Computed values

crystal & case & method & remark & result \\
\hline
InGaZnO4 with an amorphous structure & In atom (neighbours O at 1.99, 2.02, 2.07 and 2.23 Å; nearest metal Zn at 2.97 Å; 2.47 Å from the defect) at an O vacancy (charge +2; the missing O was bonded to 1 In, 1 Ga and 1 Zn; nearest metals Ga at 2.1 Å, Zn at 2.1 Å, In at 2.5 Å, Ga at 3.0 Å and Zn at 3.4 Å) & LAK on r2SCAN geometries & such values missed their lab check, which had only other elements; a learned potential made the glass & nuclear quadrupole interaction constant C_Q(¹¹⁵In) 379 MHz; electric field gradient asymmetry parameter 0.86 \\
one N2 molecule on a suspended pristine bilayer of hexagonal SiO2 & in the van der Waals well & HSE06-D3(BJ) on r2SCAN+rVV10 geometries & - & calculated E_LUMO − E_HOMO at Γ (84 sheet atoms per periodic cell) 7.35 eV \\